crystal & space group & case & theory & remark & result \\
\hline
Mo5CrTa4C4N6 & Cm & middle pair & OFR2 & doubtful: it includes the strain energy of another functional's geometry & E_int of the pair (< 0 for attraction) -0.407 eV \\
AlWO4 & C2/m & Mg-on-W substitution (Mg_W), 16.7% Mg & r2SCAN meta-GGA & - & cell parameter a 9.111 angstrom; b lattice parameter 5.784 angstrom; unit-cell parameter c 4.553 angstrom; ⟨dNN⟩ (dopant site, 6-fold coordination) 2.059 angstrom; ΔV/V (per-atom volumes) 0.951 % \\